First-principles data

compound, space group, functional, result
Ba2Au3Ge, Pmm2, DFT (r2SCAN), unscreened free-electron (Drude) plasma energy 3.22 eV; minimum Drude plasma frequency over polarization directions 2.83 eV; energy of the lowest plasmon mode 3.21 eV; width of the transparent region above the plasmon frequency 0.00 eV; quasi-static Q_LSPR (−ε1/ε2) at 633 nm 0.32; solar absorptance of an opaque sample 51 %
Sc2InN, R-3m, DFT (r2SCAN), unscreened free-electron (Drude) plasma energy 4.43 eV; minimum Drude plasma frequency over polarization directions 2.86 eV; energy of the lowest plasmon mode 13.30 eV; solar absorptance of an opaque sample 50 %; daylight transmittance of a 10 nm film 34 %; hyperbolic bandwidth 0.00 eV
CaMgPt, P-62m, DFT (r2SCAN), unscreened free-electron (Drude) plasma energy 4.19 eV; minimum Drude plasma frequency over polarization directions 3.93 eV; energy of the lowest plasmon mode 9.21 eV; quasi-static Q_LSPR (−ε1/ε2) at 633 nm 0.58; solar absorptance of an opaque sample 37 %; daylight transmittance of a 10 nm film 32 %
LaHfNi2Si2, P-3m1, DFT (r2SCAN), unscreened free-electron (Drude) plasma energy 3.54 eV; minimum Drude plasma frequency over polarization directions 3.36 eV; energy of the lowest plasmon mode 15.39 eV; solar absorptance of an opaque sample 52 %; daylight transmittance of a 10 nm film 31 %; hyperbolic bandwidth 0.00 eV
La2Ni9Al16, Immm, DFT (r2SCAN), unscreened free-electron (Drude) plasma energy 4.02 eV; minimum Drude plasma frequency over polarization directions 2.36 eV; energy of the lowest plasmon mode 15.67 eV; solar absorptance of an opaque sample 41 %; daylight transmittance of a 10 nm film 25 %; hyperbolic bandwidth 0.00 eV
Nb5Pt4Au, P4/mmm, DFT (r2SCAN), unscreened free-electron (Drude) plasma energy 5.96 eV; minimum Drude plasma frequency over polarization directions 4.62 eV; energy of the lowest plasmon mode 13.37 eV; quasi-static Q_LSPR (−ε1/ε2) at 633 nm 0.31; solar absorptance of an opaque sample 35 %; daylight transmittance of a 10 nm film 18 %
ZnPdRh2O6, Cmmm, DFT (r2SCAN), unscreened free-electron (Drude) plasma energy 1.80 eV; minimum Drude plasma frequency over polarization directions 1.39 eV; energy of the lowest plasmon mode 9.80 eV; solar absorptance of an opaque sample 69 %; daylight transmittance of a 10 nm film 56 %; hyperbolic bandwidth 0.00 eV
V3Mn2Rh, P4/mmm, DFT (r2SCAN), unscreened free-electron (Drude) plasma energy 4.38 eV; minimum Drude plasma frequency over polarization directions 4.24 eV; energy of the lowest plasmon mode 11.90 eV; quasi-static Q_LSPR (−ε1/ε2) at 633 nm 0.00; solar absorptance of an opaque sample 41 %; daylight transmittance of a 10 nm film 22 %
Sr2HfIrO6, Fm-3m, DFT (r2SCAN), unscreened free-electron (Drude) plasma energy 2.14 eV; energy of the lowest plasmon mode 1.05 eV; width of the transparent region above the plasmon frequency 2.17 eV; solar absorptance of an opaque sample 80 %; daylight transmittance of a 10 nm film 96 %; average interband dielectric loss factor ε″ over the 800–2500 nm band 0.20
Ba3YBi2O9, P-3m1, DFT (r2SCAN), unscreened free-electron (Drude) plasma energy 1.91 eV; minimum Drude plasma frequency over polarization directions 0.83 eV; energy of the lowest plasmon mode 0.98 eV; interband transition threshold 1.52 eV; width of the transparent region above the plasmon frequency 0.54 eV; solar absorptance of an opaque sample 81 %
Y3RhZn8, R3m, DFT (r2SCAN), unscreened free-electron (Drude) plasma energy 2.80 eV; minimum Drude plasma frequency over polarization directions 1.91 eV; energy of the lowest plasmon mode 13.63 eV; quasi-static Q_LSPR (−ε1/ε2) at 633 nm 0.05; solar absorptance of an opaque sample 41 %; daylight transmittance of a 10 nm film 24 %
Ti2Pt8Si, Immm, DFT (r2SCAN), unscreened free-electron (Drude) plasma energy 1.98 eV; minimum Drude plasma frequency over polarization directions 1.78 eV; energy of the lowest plasmon mode 23.45 eV; solar absorptance of an opaque sample 41 %; daylight transmittance of a 10 nm film 13 %; hyperbolic bandwidth 0.00 eV